Simulation summary

At the SCAN level, PbGe₂SeTe₂ (P3m1) shows a calculated energy band gap of 0.68 eV.
According to DFT-PBEsol, Ta2RuAl3 (R-3m) has a formation energy from the elements of -0.40 eV/atom.
According to DFT-r2SCAN, SrTaNO2 (I4cm) has an average electron effective mass of 0.56 mₑ.
According to mBEEF, ScCo₃Al₂ intermetallic (P4/mmm) has a calculated energy band gap of 0.00 eV.
According to DFT (LDA), Sc6Bi2PS3 (C2/m) has a density of electronic states g(E) within roughly 0.4 eV on either side of the Fermi level of 0.425 states/eV per atom.
At the DFT-r2SCAN level, CuIn₄AlSe₈ (copper indium aluminum selenide) (P4̄2m) (remark: doubtful) shows a directional harmonic mean hole mass ⟨1/mh*⟩⁻¹ of 1.627 mₑ.
At the PET-OMat-S (machine-learned potential) level, Ga2AlPSb2 (Imm2) (remark: without LO-TO splitting) shows a highest phonon wavenumber at q = 0 (without LO–TO splitting) of 365 cm^-1.
At the DFT-PBEsol level, InNbO₄ (indium niobium oxide) (P2/c) shows a mean high-frequency relative permittivity of 5.346 and an orientationally averaged refractive index in the long-wavelength limit of 2.312.